Zn5S4Te (space group R3m), at 1.5 GPa
functional: DFT (r2SCAN)
average volume per atom: 20.8 Å^3/atom

Hf-Cu-Al compound Hf2CuAl (space group Amm2)
functional: DFT (r2SCAN)
average volume per atom: 18.0 Å^3/atom

CdBe3STe3 (space group R3m)
functional: hybrid DFT (HSE06)
average volume per atom: 23.0 Å^3/atom

HgZn4SSe4 (space group R3m), (10-10) biaxial strain, ε = -1%
functional: DFT (r2SCAN)
average volume per atom: 23.0 Å^3/atom